Simulation summary

slab model of the antipolar orthorhombic Pbca Hf₀.₅Zr₀.₅O₂ (100) surface (free-standing, 6 cation layers), indexed on a 10.0 × 5.2 × 5.1 Å cell, Hf and Zr in alternate planes, with 2 HF taken up on each face per 27 Å² cell by r2SCAN+rVV10 (remark: not checked against measurements) => specific surface energy (mean of both faces, relative to the crystal and free HF at 0 K) -0.82 J/m², formation energy relative to monoclinic P21/c bulk and gas-phase HF at 0 K -205.9 meV per cation, polymorph energy of the bulk from which the slab was cut, measured from the monoclinic (P21/c) bulk 21.6 meV per cation
freestanding (011)-oriented nonpolar Pbcn HfO₂ thin film with a thickness of 8 cation layers, indexed on a 4.9 × 5.7 × 5.2 Å cell, with 2 H2O taken up on each face per 38 Å² cell by r2SCAN+rVV10 (remark: this method missed its lab check) => specific surface energy (mean of both faces, relative to the crystal and free H2O at 0 K) 0.49 J/m², reaction energy per H₂O taken up by the bare film (negative if exothermic) -1.872 eV